[DFT-HSE06] SrLa2Te2F4 [I4/mmm], +2% uniaxial strain along [001]: calculated smallest direct gap = 1.373 eV
[MACE-MPA-0 (machine-learned potential)] HfZr₂Co₉ [R3̄m, rhombohedral], -1% (0001) biaxial strain: energy relative to the unstrained cell = 2.538 meV/atom, mean in-plane stress, positive in tension = -3.124 GPa